Computed values

With HSE06, we obtain for Ba2LaSbO6 [R-3] a theoretical band gap of 5.84 eV.